amorphous In-Ga oxide (In:Ga = 1:2), Ga atom (bonded to 4 O; 2.59 Å from the defect) at interstitial H (charge -1; as a hydroxyl; nearest metals In at 2.5 Å, In at 2.5 Å, Ga at 2.5 Å, Ga at 2.6 Å and In at 2.6 Å)
functional: HSE06 on r2SCAN geometries
remark: such values missed their lab check; a learned potential made the glass; metals trap two of the electrons, and in HSE06 such forms are almost never as stable as charge +1; the sign means little, as η is near 1
gallium-71 quadrupolar coupling C_Q: -27.6 MHz